## transition state of the gas-phase protolysis Ti(N(CH3)2)2Cl2 + CH3OH → Ti(N(CH3)2)2(CH3O)Cl + HCl, on the S = 0 spin surface
ωB97X-D3(BJ) results
Ti-Cl distance (breaking bond): 3.10 Å
Ti-Cl Mayer bond order (breaking bond): 0.29
H-O distance (breaking bond): 1.24 Å
H-O Mayer bond order (breaking bond): 0.36
Ti-O distance (forming bond): 1.92 Å
Ti-O Mayer bond order (forming bond): 0.64

## the reactant complex of the gas-phase protolysis Ti(N(CH3)2)2Cl2 + HCOOH → Ti(N(CH3)2)2(HCOO)Cl + HCl, singlet
ωB97X-D3(BJ) results
Ti-Cl distance (bond that the reaction breaks): 2.33 Å
Ti-Cl Mayer bond order (bond that the reaction breaks): 0.81
H-O distance (bond that the reaction breaks): 0.99 Å
H-O Mayer bond order (bond that the reaction breaks): 0.88
Ti-O distance (bond that the reaction forms): 2.41 Å
Ti-O Mayer bond order (bond that the reaction forms): 0.22

## homogeneous gas reaction Ti(CH3)Cl3 + SiH3 → Ti(CH3)Cl2 + SiH3Cl (abstraction route)
ωB97X-D3(BJ) results
Ti-Cl distance (reacting bond in the first reactant): 2.17 Å
Ti-Cl Mayer bond order (reacting bond in the first reactant): 1.15
Hirshfeld charge on the Ti in the first reactant: 0.45 e

## the transition state of the gas-phase abstraction Ti(N(CH3)2)2Cl2 + SiH3 → Ti(N(CH3)2)2Cl + SiH3Cl, doublet path
ωB97X-D3(BJ) results
Ti-Cl distance (breaking bond): 2.38 Å
Ti-Cl Mayer bond order (breaking bond): 0.69
Si-Cl distance (forming bond): 2.43 Å
Si-Cl Mayer bond order (forming bond): 0.49